Simulation summary

Q: What does r²SCAN give for intermetallic Ca5CuGa4 (#123)?
A: The reflectance trough wavelength is 460 nm and the reflectance R(λ_dip) is 48 %.